{"compound": "Ni₄Si (010)", "space_group": "Cmmm, No. 65", "method": "DFT (r2SCAN)", "γ_surf [J/m^2]": 2.43}
{"compound": "Hf₃GeO₈ (110)", "space_group": "I4̄2m, No. 121", "method": "r2SCAN+rVV10", "γ_surf [J/m^2]": 1.92}
{"compound": "FeMnLa₃S₇ (0001)", "space_group": "P6₃, No. 173", "method": "DFT (r2SCAN)", "remark": "may be polar", "γ_surf [J/m^2]": 0.76}
{"compound": "IrSr₆Na₂ (110)", "space_group": "Fm3̄m, No. 225", "method": "DFT (r2SCAN)", "γ_surf [J/m^2]": 0.33}
{"compound": "Ba2Zn3F10", "space_group": "C2/m", "system": "(10-1) surface", "method": "r2SCAN+rVV10", "γ_surf [J/m^2]": 0.74}
{"compound": "Hf₇SiO₁₆ (101)", "space_group": "P1, No. 1", "method": "DFT (r2SCAN)", "γ_surf [J/m^2]": 1.26}
{"compound": "Mo₃Nb₄Ti (118)", "space_group": "P4/mmm, No. 123", "method": "DFT (r2SCAN)", "γ_surf [J/m^2]": 2.74}
{"compound": "BaP₂ (010)", "space_group": "P2₁/c, No. 14", "method": "r2SCAN+rVV10", "γ_surf [J/m^2]": 0.62}
{"compound": "chalcopyrite GaCuS₂ (110)", "method": "r2SCAN+rVV10", "γ_surf [J/m^2]": 0.70}
{"compound": "Al₂GaP₃ (011̄4)", "space_group": "P3m1, No. 156", "method": "DFT (r2SCAN)", "γ_surf [J/m^2]": 1.00}
{"compound": "V2WO8", "space_group": "Cm", "system": "(001) surface", "method": "DFT (r2SCAN)", "remark": "may be polar", "γ_surf [J/m^2]": 0.28}
{"compound": "AlNi₄Zr₅ (210)", "space_group": "P4/m, No. 83", "system": "without spin polarization", "method": "DFT (r2SCAN)", "γ_surf [J/m^2]": 2.05}
{"compound": "ScGe2", "space_group": "Cmcm", "system": "(021) surface", "method": "DFT (LDA)", "γ_surf [J/m^2]": 1.42}
{"compound": "Ir₃Re (101̄0)", "space_group": "P6₃/mmc, No. 194", "method": "DFT (r2SCAN)", "γ_surf [J/m^2]": 2.86}
{"compound": "NbBiBa₂O₆ (112̄0)", "space_group": "R3̄, No. 148", "method": "r2SCAN+rVV10", "γ_surf [J/m^2]": 0.66}
{"compound": "TbNaO₂ (001)", "space_group": "I4₁/amd, No. 141", "method": "DFT (r2SCAN)", "γ_surf [J/m^2]": 0.87}